First-principles data

compound & space group & method & remark & mixing energy relative to NbP and TaP in the I41md structure [meV/atom] \\
\hline
monoclinic NbP2Ta & #7 & PBE+rVV10L & doubtful: it includes the strain energy of another functional's geometry & -1.842 \\